RuCo4Ni3 in #25 | AM05 | magnetic moment 0.88 μB/atom
LiNiNO4 in #62 | r2SCAN meta-GGA | magnetic moment 0.29 μB/atom
Cr3Hf2Ta3C8 in #10, +4.5% uniaxial strain along [001] | GGA-PBEsol (remark: doubtful) | magnetic moment 0.27 μB/atom
Zr4IrPdP2 in #6 | r2SCAN meta-GGA | volume 18.2 Å³/atom